Simulation summary

[r2SCAN meta-GGA] AlInZn4MgO8 in P2_1/c: compression modulus = 160 GPa
[r2SCAN meta-GGA] Ge3SiO8 in P-4: E_f = -2.03 eV atom⁻¹
[HSE06 hybrid DFT] Na2CaTa2Nb2O8 in Amm2: computed minimum vertical gap between the valence and conduction bands = 2.42 eV
[r2SCAN+rVV10] Sn3SbTe2(103) in Immm: surface energy per unit area = 0.39 J m-2
[r2SCAN meta-GGA] SnTiHf2B4 in P-6m2: line resistivity at 8 nm linewidth and 300 K (square cross-section, r2SCAN) = 29.0 micro-ohm cm
[r2SCAN meta-GGA] TiMg3O4 in Pm-3m: mean absorption cross section per unit volume of a small sphere in water at wavelengths from 700 to 1350 nm = 17.8 μm² per μm³, mean absorption cross section per unit volume of a small sphere in water at wavelengths from 400 to 700 nm = 14.0 μm² per μm³
[r2SCAN meta-GGA] orthorhombic lead zirconate: magnetization M = 0.00 μB/atom
[r2SCAN meta-GGA] Cu2Ni2CaSi in Cmmm: magnetization M = 0.00 μB/atom
[r2SCAN with the gap of HSE06, with independent particles] scandium oxysulfide in P-3m1: extinction coefficient κ of the film at a wavelength of 193 nm = 1.43, Re(ñ) of the film at 193 nm = 2.98
[r2SCAN meta-GGA] K2GaAlSn4 in Cc, temperature: 300: largest eigenvalue of κ_lat (r2SCAN, phonon BTE, T = 300 K) = 0.96 W/m·K, isotopically pure average lattice thermal conductivity at 300 K (r2SCAN, BTE) = 0.87 W/m·K, τ_4ph⁻¹/τ_tot⁻¹ for heat-carrying modes (r2SCAN-BTE, T = 300 K) = 16.2 %, phonon mean-free-path at a normalised accumulated thermal conductivity of 0.5 at 300 K (Peierls–Boltzmann equation, r²SCAN) = 51.4 nm, κ_L along a at 300 K (BTE, r2SCAN) = 0.95 W/m·K, b-axis κ_l at T = 300 K obtained by solving the BTE with the r²SCAN functional = 0.88 W/m·K
[r2SCAN meta-GGA] BeCo2Fe in P4/mmm: volume = 10.2 Å^3/atom
[r2SCAN meta-GGA] GaAlP2 in I-42d, (103) surface: surface energy per unit area = 1.25 J m-2
[DD-RSH-CAM with spin-orbit coupling] AlBe2CuTe4 in I-42m: computed band gap = 2.34 eV
[HSE06 hybrid DFT] LiLaPt2O4 in P42/mmc: computed minimum vertical gap between the valence and conduction bands = 1.27 eV
[r2SCAN meta-GGA] Ta2Th2ON4S2 in I4/mmm: volume = 16.9 Å^3/atom
[r2SCAN meta-GGA] Nb19Ge5 in P-3, (10-12) surface: surface energy per unit area = 2.28 J m-2
[r2SCAN meta-GGA] Bi3BaO4TeI(010) in Pmn2_1: valence band maximum below the vacuum level = 5.40 eV
[phonons alone in r2SCAN, at 300 K] Sc3O4 in Cmcm: electron λ_mfp (300 K, r2SCAN) = 5.2 nm
[HSE06 hybrid DFT] BiIrSe3 in Pnma: computed minimum vertical gap between the valence and conduction bands = 1.60 eV
[r2SCAN+rVV10] MgP2 in P4_12_12: volume = 22.8 Å^3/atom
[r2SCAN meta-GGA] LaYB4C4 in P4/mbm: volume = 10.9 Å^3/atom
[r2SCAN meta-GGA] TaHfP2(112) in Imm2: surface energy per unit area = 1.79 J m-2
[r2SCAN+rVV10] BeScB in P6_3/mmc: volume = 11.6 Å^3/atom
[r2SCAN+rVV10] PoTe(110) in P2: surface energy per unit area = 0.27 J m-2